Computed values

When a freestanding 0.49 nm (100) film of Ni2 Si1 in No. 62 ([001] transport at 300 K, 12-atomic-layer slab with two Ni-terminated surfaces, each cleaved 0.63 Å above the underlying Ni layer) is calculated with RPBE on rescaled r2SCAN geometries (remark: not checked against measurements), the conductance per unit width in the ballistic limit (Fermi energy shifted by -0.2 eV) is 4.69 G₀/nm.